With r2SCAN meta-GGA, we obtain for the point defect Zr_Y (next to 3 As, 2 Bi and 1 Se) in Y4BiAs2Se [P2/m] (1 out of 16) a lattice constant a of 7.225 Å, a lattice constant b of 4.167 Å, a lattice constant c of 7.303 Å, a mean distance from the doped site to its 6 nearest neighbours of 2.905 Å and a change in volume per atom of -1.145 %.

Calculations on P substituting for Bi in Sc2BiO2 [I4/mmm] (1 in 5) with r2SCAN meta-GGA yield a lattice constant a of 3.669 Å, a lattice constant c of 12.64 Å, a mean distance from the doped site to its 20 nearest neighbours of 3.683 Å and a change in volume per atom of -0.599 %.

With r2SCAN meta-GGA, we obtain for the point defect Bi_V (site 2 of 3) in V3SnO8 [P2] (1 out of 6) a lattice constant a of 4.774 Å, a lattice constant b of 5.600 Å, a lattice constant c of 4.992 Å, a mean distance from the doped site to its 6 nearest neighbours of 2.333 Å and a change in volume per atom of 8.413 %.

With r2SCAN meta-GGA, we obtain for Au2Cu2Sn [I4mm] a lattice constant a of 3.407 Å and a lattice constant c of 14.16 Å.

Calculations on Ca3Zn2As4 [C2/m] with r2SCAN meta-GGA yield a lattice constant a of 15.43 Å, a lattice constant b of 4.169 Å and a lattice constant c of 6.749 Å.

With r2SCAN meta-GGA, we obtain for the point defect Pt_Pd (site 1 of 2) in D022 Pd3In (1 out of 24) a lattice constant a of 4.118 Å, a lattice constant c of 7.548 Å, a mean distance from the doped site to its 12 nearest neighbours of 2.831 Å and a change in volume per atom of 0.092 %.

With r2SCAN meta-GGA, we obtain for the point defect Ag_Cd in CdAl2SnO6 [P-3m1] (1 out of 4) a lattice constant a of 3.153 Å, a lattice constant c of 13.61 Å, a mean distance from the doped site to its 6 nearest neighbours of 2.245 Å and a change in volume per atom of -0.578 %.

Calculations on the point defect Zr_Ta (site 1 of 3) in Ta3Nb2C2N3 [P3m1] (1 out of 12) with r2SCAN meta-GGA yield a lattice constant a of 2.995 Å, a lattice constant c of 14.35 Å, a mean distance from the doped site to its 6 nearest neighbours of 2.300 Å and a change in volume per atom of 0.736 %.

Calculations on a (001) film of Ti3Zn2O (about 8 Å thick (on the ordered crystal's own axes)) with DFT (PBEsol) yield a lattice constant a of 9.544 Å, a lattice constant b of 9.544 Å, a mean distance to the nearest neighbour of 2.163 Å and a height between the outermost atoms of 7.601 Å.

Calculations on AgInTiS3 [Cmcm] with r2SCAN meta-GGA yield a lattice constant a of 3.495 Å, a lattice constant b of 15.31 Å, a lattice constant c of 9.700 Å, a density of 4.694 g/cm³, a mean distance to the nearest neighbour of 2.478 Å and a shortest distance between two atoms of 2.428 Å.

With r2SCAN meta-GGA, we obtain for the point defect Pd_Ag in AgInGa5 [P4/mmm] (1 out of 8) a lattice constant a of 4.067 Å, a lattice constant c of 8.257 Å, a mean distance from the doped site to its 12 nearest neighbours of 2.809 Å and a change in volume per atom of -0.765 %.

Calculations on Cs2BiCl5 [I4mm] with HSE06 hybrid DFT yield a lattice constant a of 8.101 Å and a lattice constant c of 9.449 Å.

Calculations on manganese aluminum [I4_1/amd] with DFT (PBEsol) yield a lattice constant a of 3.607 Å, a lattice constant c of 8.084 Å, a density of 5.174 g/cm³, a mean distance to the nearest neighbour of 2.551 Å and a shortest distance between two atoms of 2.551 Å. As measured, MnAl (τ (L1_0), P4/mmm) has a density of 5.2 g/cm³.

Calculations on Ba2ZnAl7 [P-4m2] with r2SCAN meta-GGA yield a lattice constant a of 4.539 Å and a lattice constant c of 11.34 Å.

With r2SCAN meta-GGA, we obtain for WC-type niobium mononitride a lattice constant a of 2.953 Å and a lattice constant c of 2.877 Å. As measured, it has a = 2.95, c = 2.772 Å (WC type, N-deficient, NbN0.80-NbN0.90).

With r2SCAN meta-GGA, we obtain for Fe substituting for Pd in PdIn [Pm-3m] (1 in 16) a lattice constant a of 3.264 Å, a mean distance from the doped site to its 8 nearest neighbours of 2.800 Å and a change in volume per atom of -0.342 %.

Calculations on MgYPd [P-62m] with r2SCAN meta-GGA yield a lattice constant a of 7.459 Å and a lattice constant c of 4.045 Å.

With r2SCAN meta-GGA, we obtain for the point defect Pd_Au (site 2 of 5) in TiAu9 [C2/m] (1 out of 27) a lattice constant a of 9.173 Å, a lattice constant b of 4.050 Å, a lattice constant c of 9.266 Å, a mean distance from the doped site to its 12 nearest neighbours of 2.885 Å and a change in volume per atom of -0.594 %.

With DFT (PBEsol), we obtain for the point defect Cu_Co (site 2 of 2) in Fe6Co2Pd3Ni [P4mm] (dopant: Cu, 25%) a lattice constant a of 2.630 Å, a lattice constant c of 20.97 Å, a mean distance from the doped site to its 13 nearest neighbours of 2.576 Å and a change in volume per atom of -0.164 %.

With r2SCAN+D3(BJ), we obtain for sudovikovite (platinum diselenide) a lattice constant a of 3.729 Å and a lattice constant c of 5.238 Å. When it is measured, a = 3.732, c = 5.072 Å (CdI2 type).

With r2SCAN meta-GGA, we obtain for the point defect C_O in Zr3NbO [Pm-3m] (1 out of 8) a lattice constant a of 4.494 Å, a mean distance from the doped site to its 6 nearest neighbours of 2.238 Å and a change in volume per atom of 0.509 %.

Calculations on the point defect Al_Te in tellurium trioxide [R-3c] (1 out of 8) with r2SCAN meta-GGA yield a lattice constant a of 4.925 Å, a lattice constant c of 13.17 Å, a mean distance from the doped site to its 6 nearest neighbours of 1.877 Å and a change in volume per atom of -0.118 %.

Calculations on the point defect Ru_Pt in fluorite-type PtSn2 [Fm-3m] (1 out of 8) with r2SCAN meta-GGA yield a lattice constant a of 6.448 Å, a mean distance from the doped site to its 8 nearest neighbours of 2.737 Å and a change in volume per atom of -1.518 %.

Calculations on the point defect Y_Ca (site 1 of 2) in Ca2InGaN2 [P4mm] (1 out of 8) with r2SCAN meta-GGA yield a lattice constant a of 3.613 Å, a lattice constant c of 7.769 Å, a mean distance from the doped site to its 5 nearest neighbours of 2.434 Å and a change in volume per atom of -0.764 %.